Calculated properties

ZnCuLa2O6 (space group R-3, No. 148) | r2SCAN | shear modulus 60.2 GPa | Young's modulus 161 GPa | universal anisotropy index 0.19
Pa2NHSe2 (space group Ibam, No. 72) | HSE06 | sizes of the largest moments within atomic spheres (Pa) 0.81 μB
Cr3Rh4Ir (space group I4/mmm), 193Ir Mössbauer spectrum | r2SCAN | quadrupole splitting (Ir) -1.03 mm/s | field gradient Vzz (Ir) -6.66 ×10²¹ V/m² | field gradient's asymmetry (Ir) 0.00
monoclinic strontium metaniobate, Mn replacing Nb, at (0.01, 0.53, 0.14), Wyckoff 4e, for the growth condition that minimizes the defect's E_f | r²SCAN with HSE06 band edges | formation energy with Fermi level at valence band top (charge +2) -0.25 eV | formation energy with Fermi level at valence band top (charge +1) 0.66 eV | formation energy with Fermi level at valence band top (charge 0) 1.90 eV | formation energy with Fermi level at valence band top (charge -1) 3.31 eV | formation energy with Fermi level at valence band top (charge -2) 6.59 eV | formation energy with Fermi level at valence band top (charge -3) 10.30 eV
cubic barium zirconate, Nb replacing Zr | r²SCAN with HSE06 band edges (remark: further charges may be stable) | emission width at 300 K (hole capture at charge 0) 0.68 eV
Au2LaGeSi (space group I4mm, No. 107) | r2SCAN | field gradient Vzz (La) -0.07 ×10²¹ V/m² | quadrupole coupling size (La) 0.342 MHz | highest NQR line (La) 0.073 MHz | field gradient Vzz (Au) -9.97 ×10²¹ V/m² | field gradient's asymmetry (Au) 0.68
C8H8HgN4S2 (space group Fdd2, No. 43) | r²SCAN+rVV10 | field gradient Vzz (Hg) -44.5 ×10²¹ V/m² | field gradient's asymmetry (Hg) 0.51 | quadrupole coupling size (Hg) 416 MHz | highest NQR line (Hg) 217 MHz
a-O-Ge (33.3 at.% Ge, balance O), W replacing Ge | HSE06 (remark: this method failed its lab check; a learned potential made the glass) | standard deviation over sites of the transition level above valence band (0/-1) 0.34 eV
SrZrP2O8 (space group P-1, No. 2), Zr antisite on the Sr site | DD-RSH-CAM (remark: further charges may be stable) | transition level below conduction band (+1/0) 1.48 eV
HgSbI (space group C2/m, No. 12) | r²SCAN+rVV10 | field gradient Vzz (Hg) -30.7 ×10²¹ V/m² | field gradient's asymmetry (Hg) 0.86 | quadrupole coupling size (Hg) 287 MHz | highest NQR line (Hg) 160 MHz
IrFeBr6 (space group P-31c, No. 163), 193Ir Mössbauer parameters | r²SCAN+rVV10 | quadrupole splitting (Ir) 0.07 mm/s | field gradient Vzz (Ir) 0.49 ×10²¹ V/m² | field gradient's asymmetry (Ir) 0.00
CsYAuTe3 (space group Cmcm) | r²SCAN+rVV10 | field gradient Vzz (Au) -9.00 ×10²¹ V/m² | field gradient's asymmetry (Au) 0.78 | quadrupole coupling size (Au) 119 MHz | highest NQR line (Au) 65.3 MHz
AuCoY2C (space group P4/mmm, No. 123), 197Au Mössbauer parameters | r2SCAN | quadrupole splitting (Au) -0.10 mm/s
TiV4Ru5 (space group P4/mmm) | r²SCAN+SOC | magnetic anisotropy constant -0.047 MJ/m³ | magnetic anisotropy energy -0.010 meV per magnetic atom
Al2MnSe3S (space group P1, No. 1) | r2SCAN | rms displacement along one axis at 298 K (Mn) 0.118 Å | rms displacement along one axis at 298 K (Al) 0.103 Å | rms displacement along one axis at 298 K (Se) 0.106 Å | rms displacement along one axis at 298 K (S) 0.107 Å
Tb2SiCl2 (space group P-3m1), Si on Cl's site, in the growth that favours it most | r²SCAN+rVV10 with HSE06 band edges (remark: further charges may be stable) | formation energy with Fermi level at valence band top (charge +3) 1.79 eV | formation energy with Fermi level at valence band top (charge +2) 1.91 eV | formation energy with Fermi level at valence band top (charge +1) 2.06 eV | formation energy with Fermi level at valence band top (charge 0) 2.24 eV
AuCo2Sc4 (space group R-3m, No. 166) | r²SCAN+SOC | orbital moments (spins along [0.50 1 −0.07], Co) 0.042 μB | orbital moments (spins along [0.50 1 −0.07], Au) 0.006 μB | orbital moments (spins along [121], Co) 0.044 μB | orbital moments (spins along [121], Au) 0.001 μB
BiScTe3 (space group R3m), interstitial H | HSE06 | transition level above valence band (+1/-1) 0.80 eV | transition level below conduction band (+1/-1) 0.48 eV
IrRh4Mn (space group Cmmm, No. 65) | r²SCAN+SOC | magnetic anisotropy constant 1.51 MJ/m³ | magnetic anisotropy energy 0.78 meV per magnetic atom | magnetic anisotropy field 14 T | magnetic hardness parameter 4.99 | bound on the energy product 15 kJ/m³
AgCu2PS4 (space group Pmn21) | GW (G₀W₀@r²SCAN) | computed least direct gap 2.51 eV | computed band gap with spin-orbit coupling 2.39 eV | computed least direct gap with spin-orbit coupling 2.50 eV
brookite TiO2 (space group Pbca), V on Ti's site, in the growth that favours it most | r²SCAN with HSE06 band edges | formation energy with Fermi level in mid gap -0.38 eV
BiKRbF6 (space group P-31c, No. 163) | r2SCAN | hole mass (in the ab plane) 22 m_e
Hf2CoLaN4 (space group Cmcm, No. 63) | r²SCAN+SOC | orbital moments (spins along a, Hf) -0.008 μB | orbital moments (spins along b, Hf) -0.009 μB
NaMn(SCN)3·3H2O (space group P-3, No. 147) | r²SCAN+SOC | magnetic anisotropy constant 0.0057 MJ/m³ | magnetic anisotropy energy 0.0094 meV per magnetic atom
Rh3IrIn4 (space group P4/mmm), 193Ir Mössbauer spectrum | r2SCAN | quadrupole splitting (Ir) 0.80 mm/s | field gradient Vzz (Ir) 5.21 ×10²¹ V/m² | field gradient's asymmetry (Ir) 0.00
AuCaSi (space group C2/m, No. 12), 197Au Mössbauer parameters | r2SCAN | quadrupole splitting (Au) 2.48 mm/s | field gradient Vzz (Au) 23.2 ×10²¹ V/m² | field gradient's asymmetry (Au) 0.21
Bi6GeTe10 (space group R-3m, No. 166), valence-band holes | HSE06+SOC | Seebeck coefficient at 300 K (doping 1e+21 per cm³) 4 μV/K
FeRbS2 (space group C2/c, No. 15) | r2SCAN | Neel temperature 276 K; vs expt.: Néel temperature = 188 K (specific heat)
AlGaIr2Ta2Li2 (space group P-4m2, No. 115) | r2SCAN | field gradient Vzz (Ir) -3.48 ×10²¹ V/m² | field gradient's asymmetry (Ir) 0.95 | quadrupole coupling size (Ir) 68.6 MHz | highest NQR line (Ir) 39.1 MHz
Nb4VMn5 (space group P4/mmm) | r2SCAN | energy above hull 76 meV/atom
Rb2NpS2Cl2 (space group I4/mmm) | r²SCAN+rVV10 | band centre from the valence band top (filled shells, S 3p) -1.84 eV | electrons per atom (filled shells, Cl 3p) 5.5 | band centre from the valence band top (filled shells, Cl 3p) -3.20 eV
IrBa6Te2I3 (space group C2/m, No. 12) | r²SCAN+rVV10 | nearest neighbours (Ba–Ir) 3.02 Å | nearest neighbours (Ba–Te) 3.46 Å | nearest neighbours (Ba–I) 3.56 Å